DFT results

With PBEsol, we obtain for InS₂Tl (space group R3m) a m_h* (harmonic average over directions) of 0.326 m0, an isotropic shear modulus μ (Hill approximation) of 24.79 GPa, a Hill-averaged Young's modulus of 64.45 GPa, an elastic modulus C11 of 87.81 GPa and an elastic modulus C12 of 39.28 GPa.

Calculations on O₅Sc₂Sr₂ (space group C2/m) with r2SCAN (remark: doubtful) yield a m_h* (harmonic average over directions) of 1.547 m0.

With r2SCAN, we obtain for Al₂S₂Se (space group I4₁md) a m_h* (harmonic average over directions) of 1.922 m0.

Calculations on Br₂Cs₂H₄K₃Na (space group Amm2) with r2SCAN (remark: doubtful) yield a m_h* (harmonic average over directions) of 2.476 m0.

With TASK, we obtain for HInSSi₂ (space group P3m1) (remark: doubtful) a m_h* (harmonic average over directions) of 0.310 m0.

With r2SCAN, we obtain for MgMoO₄ (space group I4₁/amd) a m_h* (harmonic average over directions) of 4.122 m0.

Calculations on NO₂SrV (space group P4mm) with r2SCAN (remark: doubtful) yield a m_h* (harmonic average over directions) of 1.433 m0.

Calculations on KAlS2 (space group I-4m2) with PBEsol yield a m_h* (harmonic average over directions) of 1.071 m0, an isotropic shear modulus μ (Hill approximation) of 23.77 GPa, a Hill-averaged Young's modulus of 60.41 GPa, an elastic modulus C11 of 113.4 GPa and an elastic modulus C12 of 4.41 GPa.

With PBEsol, we obtain for CdMg₄SSe₄ (space group Imm2) a m_h* (harmonic average over directions) of 0.471 m0, an isotropic shear modulus μ (Hill approximation) of 15.57 GPa, a Hill-averaged Young's modulus of 42.37 GPa, a ν_VRH of 0.360 and a polycrystalline longitudinal elastic wave velocity v_l of 4.458 km/s.

With PBEsol, we obtain for AsIO₂Pb (space group Cmcm) (remark: doubtful) a m_h* (harmonic average over directions) of 1.004 m0.

Calculations on Al3As2Sb (space group P3m1) with TASK yield a m_h* (harmonic average over directions) of 0.281 m0.

Calculations on CuSTeY (space group R3̄m) with r2SCAN yield a m_h* (harmonic average over directions) of 0.586 m0.

With r2SCAN, we obtain for BaLi₂O₄Si (space group I4̄2m) a m_h* (harmonic average over directions) of 1.258 m0.

Calculations on C₂Ge₃Si₆Sn (space group Fmm2) with r2SCAN yield a m_h* (harmonic average over directions) of 0.336 m0, a highest Γ-point phonon frequency of the simulation cell of 695.4 cm⁻¹ and a mixing energy relative to Si₂CGe and Si₂SnGe in the Fmm2 structure of 4.152 meV per atom.

Calculations on AlGaSe5 (space group I-4) with rSCAN (remark: doubtful) yield a m_h* (harmonic average over directions) of 0.722 m0.

Calculations on InO₁₂Sc₆Y (space group R3̄) with rVV10 yield a m_h* (harmonic average over directions) of 2.321 m0.